[r²SCAN+D3(BJ)] CaGa3Al [I4mm], germanium replacing aluminum, 1 in 9: density of states within about 0.4 eV of the Fermi energy = 0.218 states/eV per atom
[hybrid DFT (HSE06)] ZnAs2 [P43212], (001) surface, 19.3 Å film: surface energy σ = 0.37 J/m^2